Crystal  Case  Functional  Remark  Result
borophosphosilicate glass with three B and two P to 14 Si (modelled as Si28B6P4O75)  one HF molecule  r2SCAN+rVV10  not checked against measurements; the glass is a bond-switching model; for the intact gas, which may also react with the glass  energy barrier for permeation from the gas phase to the highest saddle point on the most favourable path through the glass, median across 5 simulation cells -0.16 eV; ZPVE-corrected permeation energy barrier (top of the easiest percolation path through the glass, free gas taken as zero, median over 5 cells) -0.08 eV; migration barrier from the lowest-energy site to the highest saddle point on the most favorable path through the glass, median across 5 simulation cells 0.69 eV; ZPVE-corrected diffusion energy barrier (top of the easiest percolation path through the glass, lowest-energy site taken as zero, median over 5 cells) 0.70 eV
the reactant complex of the gas-phase reaction MoF6 + Si(NH2)4 → Mo(NHSi(NH2)3)F5 + HF  singlet; second reactant: a molecular model of an amino group; surface modeled: silicon nitride  ωB97X-D3(BJ)  -  r(H–F) for the bond made in the reaction 2.27 Å; Mayer bond order (MBO) of the H–F bond created during the reaction 0.00
α-cristobalite SiO2(101) with 4.9 single silanols per nm²  Cl atom (in CH3Cl3MoO; bonded to Mo; accepting an H bond from O; one of 3 alike) of the adsorbed product of the step O-MoCl4* + MeOH → O-MoCl3(OMe)* + HCl (earlier: MoCl5 binds at O-H and loses Cl as HCl), coverage 0.61 per nm²  r2SCAN on r2SCAN+rVV10 geometries  the product may have lower forms  ground-state partial charge on Cl from Bader analysis -0.54 e; Q_Bader of Cl (final state, incl. core-hole charge) 0.08 e; adsorbate Bader electron gain in the core-hole state (overstates charge transfer) 0.16; initial-state Cl 2p3/2 CLS range over like atoms (max − min) 0.53 eV
RP-type layered perovskite Ba2TiO4  pseudomorphic (001) layer, in-plane strain εxx = εyy = -2%, I4/mmm, indexed on the ideal RP cell with b ≥ a  DFT (PBEsol)  not checked against measurements  a 3.906 Å; b 3.906 Å; unit cell parameter c 13.412 Å; V/f.u. 102.32 Å³; mean interoctahedral B–X–B bond angle 180.0 °
Al(CH3CH(CH2)CH3)3Cl adsorbed on Al-terminated Al3Ti(110)  -  optB88-vdW//rev-vdW-DF2  the same calculation in rev-vdW-DF2 missed its lab check  formation energy (reference phases: Al(s), CH4(g), HCl(g), H2(g)) 4.67 eV
amorphous InGaZnO4 quenched at 3 K/ps  Zn atom (bonded to 4 O; 3.94 Å from the defect) at an O vacancy holding one H (charge -1; as H on metal; the missing O was bonded to 2 In and 1 Ga; nearest metals Ga at 1.5 Å, In at 1.8 Å, In at 2.3 Å, Zn at 3.1 Å and Zn at 3.2 Å)  LAK on r2SCAN geometries  such values missed their lab check; a learned potential made the glass; it may ionize in a larger cell; metals trap two of the electrons, and in HSE06 such forms are almost never as stable as charge +1  zinc-67 quadrupolar coupling C_Q 11.7 MHz
an isolated pair of neutral In and Ba atoms  lowest electronic state found, the interaction energy over the bare nuclei's repulsion  scalar-relativistic r2SCAN  not checked against measurements  Coulomb screening factor for atoms 2.4 Å apart 6.65e-05; Coulomb screening factor for atoms 2.6 Å apart -1.59e-05; Coulomb screening factor for atoms 2.8 Å apart -6.5e-05
amorphous MoO3 with 4.1 OH/nm² (model of the native oxide on Mo)  reaction O-H* + Hf(NMe2)4 → O-Hf(NMe2)3* + HNMe2 (Hf(NMe2)4 = tetrakis(dimethylamido)hafnium) at a full inhibitor layer of aniline (bound by aniline + OH* → C6H6N* + H2O; 2.7 per nm²), supercell area of 1.46 nm²  optB88-vdW//r2SCAN+rVV10  not checked against measurements; one patch of a glass that a learned potential made  adsorbed-product state energy with respect to the isolated reactants -3.16 eV
aqueous cleavage of the Al-N bond of [Al(OH)3-NH2]⁻ (a cluster model of AlN in an alkali) by water  model with 3 extra explicit waters, bond hydrolysis in pure water  ωB97M-V/C-PCM//B3LYP-D4  this method missed its lab check; the change with temperature is unreliable; the metal has fewer neighbors than in many solids, so may react far more easily than its film; the metal may hold too few waters; ωB97M-V's barriers on metals are below measured ones  log10(k_Eyring/s⁻¹) per bond at 80 °C in pure water 12.9; log10(k_Eyring/s⁻¹) per bond at 160 °C in pure water 13.0
Cl on O's site in amorphous In-Ga-Zn oxide (In:Ga:Zn = 4:1:1)  at an O site originally bonded to In at 2.12 Å, In at 2.15 Å, In at 2.17 Å, In at 2.20 Å  DD-PBE0  a learned potential made the glass; not checked against measurements; one site in one model  O vacancy filling energy relative to ½Cl2 (q = 0 empty, q = +1 filled, EF at the CBM, negative if exothermic) -1.35 eV; O vacancy filling energy relative to ½Cl2 (q = +2 empty, q = +1 filled, EF at the CBM, negative if exothermic) -0.67 eV
Cu(111) with adsorbed CHC(O)CF2O  -  rev-vdW-DF2  this method missed its lab check  formation energy referenced to gas-phase CH4, H2O, HF and H2 5.93 eV
Si in place of one Ru atom 0.3 Å below the Ru(10-11) surface  -  BEEF-vdW on rescaled rev-vdW-DF2 geometries  the same calculation in rev-vdW-DF2 missed its lab check on pure metals  substitution energy of Si for Ru relative to bulk Si and bulk Ru -1.51 eV; ΔE_seg (this site minus the equivalent site at 4.4 Å depth) -1.08 eV